Calculated properties

[r²SCAN+rVV10] F-covered AlN(0001) (3 F per 4 topmost Al), P atom (bonded to 3 H, and to Al of the surface) of intact adsorbed PH3, θ = 1.00 nm⁻² (remark: the slab has an unscreened polarization field; a bond of the surface opens): d(P–H) = 1.40 Å, P–Al bond length to the surface = 2.45 Å, height z (z = 0 at the top heavy atom of the adsorbate-free surface) = 0.7 Å